Simulation summary

Task: estimate the PBEsol on HSE06 geometries result for Sn replacing Ga paired with an O self-interstitial in monoclinic Ga2O3 (charge 0, spin 1/2, on the Ga site with 6 O at a mean 2.00 Å, about C1 symmetry, nucleus: Ga with 6 O at 1.86 to 2.20 Å, 3.37 Å from the atom with the most spin) (remark: this charge is never the stable one; the isotropic part lacks core polarization).
Answer: gallium-69 contact hyperfine constant -28.4 MHz and axial hyperfine coupling constant b of ⁶⁹Ga (with A∥ = a + 2b) 0.81 MHz

Task: estimate the hybrid DFT (HSE06) result for Fe replacing Ga paired with P replacing N in wurtzite GaN (space group P63mc, #186) (charge 0, spin 5/2, about C3v symmetry, nucleus: Ga with 4 N at 1.94 to 1.96 Å, 4.8 Å from the atom with the most spin) (remark: the isotropic part lacks core polarization).
Answer: gallium-69 contact hyperfine constant 2.43 MHz and axial hyperfine coupling constant b of ⁶⁹Ga (with A∥ = a + 2b) 0.44 MHz